| compound | space group | functional | result |
|---|---|---|---|
| WVO₄ | I4₁md, tetragonal | DFT (r2SCAN) | maximum on-site magnetic moment 1.69 μ_B; μ0M 0.54 T; absolute spin polarisation at the Fermi level 100 %; energy advantage of parallel spin alignment over the best alternative arrangement 7 meV per magnetic atom |
| TlLiSe₂ | P3̄m1, trigonal | HSEsol | net magnetization 0.00 Bohr magnetons per atom |